Calculations on Au2SnSr3 (101) (P4/mmm) (14.4 Å thick layer) with r²SCAN yield a work function of 3.14 eV.
Calculations on the (101) surface of Ba4AsP (P4/mmm) (8.8 Å film) with WC (remark: doubtful: it includes the strain energy of another functional's geometry) yield a surface energy of 0.37 J/m2.
With r²SCAN, we obtain for Bi2CsF7 (Cmmm) (remark: doubtful) an electron effective mass of 0.63 m_e.
Calculations on HfMn4Nb5Ru2 (I4mm) (far configuration) with WC yield a density of states within about 0.4 eV of the Fermi level of 0.653 states/eV per atom.
Calculations on C at the N position (CN) (next to 1 Al and 2 Si) in AlN3SiSr (P21) (substitution level 1/24) with r²SCAN yield a lattice constant a of 5.712 Å, a lattice constant b of 5.188 Å, a lattice constant c of 5.723 Å, a mean distance from the doped site to its 3 nearest neighbours of 1.902 Å and a change in volume per atom of 0.868 %.
Calculations on ordered Hg0.5Zn0.5Se0.25Te0.75 (Pm) with HSE (remark: doubtful) yield a theoretical widest gap near the Fermi level of 0.461 eV.
With optPBE-vdW, we obtain for Ni substituting for Cu in LaCu4Ga (F-43m) (1 in 16) a substitution energy of -0.01 eV.
With BLYP, we obtain for the (100) surface of SrIrNiSb2 (P4/nmm) (13.6 Å film) a work function of 3.64 eV.
With r²SCAN, we obtain for the (010) surface of Ti2Pt3 (Cmcm) (9.5 Å film) a density of states within about 0.2 eV of the Fermi level of 0.717 states/eV per atom.
With GGA-PBEsol, we obtain for a neutral N vacancy defect (VN) (next to 3 Ga and 1 In) in AlGa3InN6Sc (R3) (24-atom cell, chemical potentials of the pure elements) a formation energy of 2.87 eV.
Calculations on Ag3Ca2Mg (P-3m1) with HSEsol yield a theoretical band gap of 0.00 eV.
With r2SCAN+D3(BJ)-ATM, we obtain for Lu substituting for La in La2Ir4CuP3 (P-4m2) (1 in 6) a density of states within about 0.4 eV of the Fermi level of 0.359 states/eV per atom.
With SOGGA, we obtain for Al3Ga3N7Sc (R3m) a formation energy of -0.93 eV/atom.
Calculations on a neutral Sc self-interstitial (Sc(i)) in GeSc5Se5 (P-1) (simulation box of 33 atoms) with MGGAC yield a density of states within about 0.4 eV of the Fermi level of 0.345 states/eV per atom.
Calculations on the (100) surface of CsSbF4 (C2) (3.8 Å film) with HSE03 yield an electron affinity of 2.05 eV.
With r²SCAN, we obtain for a neutral Cu vacancy defect (VCu) in CuPd9Pt2 (P4/mmm) (48-atom cell, chemical potentials of the pure elements) a formation energy of 1.50 eV.